Within HSE06 on r2SCAN geometries, a Ga atom (bonded to 4 O; 2.48 Å from the defect) at interstitial H (charge +1; as a hydroxyl; nearest metals Zn at 2.3 Å, Ga at 2.5 Å, Zn at 2.5 Å, In at 2.6 Å and Zn at 2.9 Å) in amorphous In-Ga-Zn oxide (In:Ga:Zn = 1:1:4) (remark: such values missed their lab check; a learned potential made the glass; includes a lasting rearrangement of the glass) is found to have a quadrupole interaction constant C_Q of the ⁷¹Ga nucleus of 8.5 MHz.
A Ga atom (bonded to 4 O; 2.78 Å from the defect) at interstitial H (charge +1; as a hydroxyl; nearest metals Zn at 2.5 Å, Zn at 2.7 Å, In at 2.7 Å, Zn at 2.7 Å and Ga at 2.8 Å) in amorphous In-Ga-Zn oxide (In:Ga:Zn = 1:3:6) was studied in LAK on r2SCAN geometries (remark: such values missed their lab check; a learned potential made the glass; includes a lasting rearrangement of the glass), where its quadrupole interaction constant C_Q of the ⁷¹Ga nucleus equals 21.8 MHz.
A Ga atom (bonded to 5 O; to 4 O without the defect; 3.32 Å from the defect) at an O vacancy (charge 0; the missing O was bonded to 2 In and 1 Zn; nearest metals Zn at 1.6 Å, In at 1.9 Å, In at 1.9 Å, Ga at 3.3 Å and Zn at 3.6 Å) in a-InGaZnO4 obtained at a quenching rate of 3 K ps⁻¹ was studied in r2SCAN meta-GGA (remark: such values missed their lab check; a learned potential made the glass), where its quadrupole interaction constant C_Q of the ⁷¹Ga nucleus equals -12.4 MHz and its electric field gradient asymmetry parameter equals 0.61.
Within r2SCAN meta-GGA, a Ga atom (bonded to 4 O; 3.77 Å from the defect) at an O vacancy holding two H (charge 0; as two H on metals; the missing O was bonded to 2 Ga and 2 Zn; nearest metals Ga at 1.9 Å, Zn at 2.3 Å, Zn at 2.7 Å, Zn at 3.0 Å and Ga at 3.0 Å) in Ga-Zn-O in the amorphous phase (Ga:Zn at. ratio 1:1) (remark: such values missed their lab check; a learned potential made the glass) is found to have a quadrupole interaction constant C_Q of the ⁷¹Ga nucleus of 14.0 MHz and an electric field gradient asymmetry parameter of 0.86.
Within r2SCAN with semicore states, a Ga atom (bonded to 4 O at 1.78 to 1.90 Å) in amorphous In-Ga-Zn oxide (In:Ga:Zn = 2:1:2) (defect-free, quenched sample 2) (remark: such values missed their lab check; a learned potential made the glass) is found to have a quadrupole interaction constant C_Q of the ⁷¹Ga nucleus of -25.9 MHz.
Within LAK on r2SCAN geometries, a Ga atom (with a share of the trapped electrons; neighbours O at 1.89, 1.98 and 2.05 Å; nearest metal Ga at 2.48 Å; 1.66 Å from the defect) at an O vacancy holding one H (charge -1; as H on metal; the missing O was bonded to 3 Ga; nearest metals Ga at 1.5 Å, Ga at 1.7 Å, Ga at 2.1 Å, Ga at 3.2 Å and Ga at 3.4 Å) in Ga-Zn-O in the amorphous phase (Ga:Zn at. ratio 5:1) (remark: such values missed their lab check; a learned potential made the glass; metals trap two of the electrons, and in HSE06 such forms are almost never as stable as charge +1) is found to have a quadrupole interaction constant C_Q of the ⁷¹Ga nucleus of -38.9 MHz and an electric field gradient asymmetry parameter of 0.37.
Within LAK on r2SCAN geometries, a Ga atom (bonded to 4 O; to 5 O without the defect; 2.85 Å from the defect) at interstitial H (charge +1; as a hydroxyl; nearest metals Ga at 2.4 Å, In at 2.7 Å, In at 2.7 Å, Ga at 2.9 Å and Ga at 3.1 Å) in amorphous mixed oxide of indium, gallium and zinc in the atomic proportions 4:1:1 (remark: such values missed their lab check; a learned potential made the glass) is found to have a quadrupole interaction constant C_Q of the ⁷¹Ga nucleus of 18.3 MHz.
A Ga atom (bonded to 4 O; 3.41 Å from the defect) at an O vacancy (charge 0; the missing O was bonded to 2 In and 2 Zn; nearest metals Zn at 1.6 Å, Zn at 1.9 Å, In at 2.1 Å, In at 2.5 Å and Ga at 3.4 Å) in amorphous mixed oxide of indium, gallium and zinc in the atomic proportions 2:1:1 was studied in LAK on r2SCAN geometries (remark: such values missed their lab check; a learned potential made the glass), where its quadrupole interaction constant C_Q of the ⁷¹Ga nucleus equals -15.9 MHz.
A Ga atom (bonded to 4 O; 3.84 Å from the defect) at interstitial H (charge +1; as a hydroxyl; nearest metals Ga at 2.4 Å, Zn at 2.5 Å, Zn at 2.5 Å, Zn at 2.6 Å and Zn at 2.8 Å) in Ga-Zn-O in the amorphous phase (Ga:Zn at. ratio 1:2) was studied in LAK on r2SCAN geometries (remark: such values missed their lab check; a learned potential made the glass; includes a lasting rearrangement of the glass), where its quadrupole interaction constant C_Q of the ⁷¹Ga nucleus equals 8.6 MHz.
Within r2SCAN meta-GGA, a Ga atom (bonded to 5 O at 1.83 to 2.13 Å) in amorphous-phase Ga2O3 (pristine, quenched model 1) (remark: such values missed their lab check; a learned potential made the glass) is found to have a quadrupole interaction constant C_Q of the ⁷¹Ga nucleus of -17.9 MHz and an electric field gradient asymmetry parameter of 0.74.
Within LAK on r2SCAN geometries, a Ga atom (bonded to 4 O; 3.53 Å from the defect) at an O vacancy holding one H (charge -1; as H on metal; the missing O was bonded to 3 Ga; nearest metals Ga at 1.8 Å, Ga at 2.2 Å, Ga at 2.4 Å, Ga at 2.8 Å and Zn at 3.2 Å) in amorphous mixed oxide of indium, gallium and zinc in the atomic proportions 1:4:1 (remark: such values missed their lab check; a learned potential made the glass; it may ionize in a larger cell; metals trap two of the electrons, and in HSE06 such forms are almost never as stable as charge +1) is found to have a quadrupole interaction constant C_Q of the ⁷¹Ga nucleus of 20.5 MHz.
Within HSE06 on r2SCAN geometries, a Ga atom (bonded to 4 O; 3.48 Å from the defect) at an O vacancy holding one H (charge -1; as H on metal; the missing O was bonded to 1 In and 2 Ga; nearest metals Ga at 1.9 Å, In at 2.0 Å, Ga at 2.4 Å, Ga at 3.4 Å and Ga at 3.6 Å) in amorphous In-Ga oxide (In:Ga = 1:5) (remark: such values missed their lab check; a learned potential made the glass; metals trap two of the electrons, and in HSE06 such forms are almost never as stable as charge +1) is found to have a quadrupole interaction constant C_Q of the ⁷¹Ga nucleus of -22.8 MHz.
Within LAK on r2SCAN geometries, a Ga atom (bonded to 4 O at 1.82 to 1.91 Å) (the higher in coupling of 2 such) in amorphous mixed oxide of indium, gallium and zinc in the atomic proportions 1:2:1 (pristine, quenched model 1) (remark: such values missed their lab check; a learned potential made the glass) is found to have a quadrupole interaction constant C_Q of the ⁷¹Ga nucleus of 21.6 MHz.
Within LAK on r2SCAN geometries, a Ga atom (neighbours O at 1.92, 1.97, 2.00, 2.00 and 2.05 Å; H at 1.78 Å; nearest metal In at 3.01 Å; 1.78 Å from the defect) at interstitial H (charge -1; as H on metal; nearest metals Ga at 1.8 Å, In at 2.0 Å, Ga at 2.8 Å, Ga at 3.0 Å and Ga at 3.2 Å) in amorphous mixed oxide of indium, gallium and zinc in the atomic proportions 2:3:1 (remark: such values missed their lab check; a learned potential made the glass; usually not the lowest form at this charge) is found to have a quadrupole interaction constant C_Q of the ⁷¹Ga nucleus of -10.2 MHz and an electric field gradient asymmetry parameter of 0.41.
A Ga atom (bonded to 4 O at 1.83 to 1.89 Å) (the lower in coupling of 2 such) in In-Ga-O in the amorphous phase (In:Ga at. ratio 1:2) (pristine, quenched model 1) was studied in r2SCAN meta-GGA (remark: such values missed their lab check; a learned potential made the glass), where its quadrupole interaction constant C_Q of the ⁷¹Ga nucleus equals 15.9 MHz and its electric field gradient asymmetry parameter equals 0.46.
A Ga atom (bonded to 4 O; 3.62 Å from the defect) at an O vacancy holding one H (charge +1; as H on metal; the missing O was bonded to 2 In, 1 Ga and 1 Zn; nearest metals Ga at 2.0 Å, In at 2.3 Å, In at 2.5 Å, Zn at 2.5 Å and In at 3.4 Å) in amorphous In-Ga-Zn oxide (In:Ga:Zn = 5:1:3) was studied in HSE06 on r2SCAN geometries (remark: such values missed their lab check; a learned potential made the glass), where its quadrupole interaction constant C_Q of the ⁷¹Ga nucleus equals 13.6 MHz.